Calculated properties

According to hybrid DFT (HSE06), indium gallium aluminum selenide (InGaAl2Se6) (P1, no. 1) (remark: doubtful: it includes the strain energy of another functional's geometry) has a ΔH_mix relative to GaAlSe3 (Cc) and InAlSe3 (Cc) of 2.352 meV per atom.